HSE06 gives the (110) surface of SnGe2Se2Te (space group Cmc21) (5.7 Å film) a nearest-neighbor distance averaged over all atoms of 2.603 angstrom, a vertical distance between the film's topmost and bottommost nuclei of 4.026 angstrom and a minimum interatomic distance of 2.496 angstrom.